First-principles data

## palmierite-type Ba3O8P2
r2SCAN+rVV10 results
G: 42 GPa
modulus of elasticity: 108 GPa

## (01-12)-oriented ordered Mg0.5Hg0.5O surface (R-3m)
r²SCAN results
γ_surf: 0.51 J/m²